First-principles data

formula; space group; theory; remark; compression modulus [GPa]
MnFeCoNi; Pmmm; SevenNet-l3i5 (machine-learned potential); doubtful: it relaxed to a cell whose proportions differ from the given one's by over 8%; 186